Task: estimate the B3LYP-D4/C-PCM result for the second transition state in the aqueous cleavage of the Si-Ge bond of Si(GeH3)(OH)F-GeH3 (a cluster model of SiGe) by HF (3 further explicit waters, etchant at 1 mol/L, associative path; at this point: Si-Ge breaks).
Answer: Si–Ge(leaving group) distance 3.361 Å and imaginary frequency magnitude 67 1/cm

Q: What does B3LYP-D4/C-PCM give for the first intermediate in the aqueous oxidation of the Si-Ge bond of SiH2(OH)-GeH3 (a cluster model of SiGe) by peracetic acid with HF (3 further explicit waters, etchant at 1 mol/L, its parts already together, multistep oxidation; at this point: adduct)?
A: The Si–Ge(leaving group) distance is 2.389 Å, the Si–F distance to the incoming group is 1.708 Å and the angle between the newly formed bond and the leaving-group bond is 100 degrees.